With r2SCAN, we obtain for fluorine at an interstitial site paired with a hafnium-for-zirconium substitution in m-ZrO2 (in the q = -1 charge state) (remark: such values missed their lab check) an O 1s binding energy shift relative to defect-free bulk in the initial-state approximation (single atom 3.3 Å from the defect centre) of -0.35 eV, an initial-state O 1s BE shift vs. pristine bulk (one atom at 3.5 Å from the defect center, lower-valued of 2 distinct environments there) of -0.48 eV, an initial-state ΔEB(O 1s) w.r.t. perfect crystal (one atom at r = 3.5 Å from defect center, higher-valued of 2 site types at this r) of -0.11 eV, an O 1s binding energy shift relative to defect-free bulk in the initial-state approximation (single atom 3.9 Å from the defect centre) of -0.12 eV, an O 1s binding energy shift relative to defect-free bulk in the initial-state approximation (single atom 4.0 Å from the defect centre) of -0.33 eV and an O 1s binding energy shift relative to defect-free bulk in the initial-state approximation (single atom 4.9 Å from the defect centre) of -0.24 eV.